Computed values

skutterudite rhodium triantimonide / r2SCAN0 / elastic stiffness constant C33 223 GPa / elastic stiffness constant C44 62.1 GPa / elastic stiffness constant C66 62.1 GPa
hexagonal phosphoric anhydride in R3c / AM05 / lattice parameter a 11.696 Å / unit cell dimension c 14.313 Å; vs measured: a = 10.31, c = 13.3 Å (M-P2O5 (molecular lattice, P4O10 molecules), single crystal, X-ray diffraction)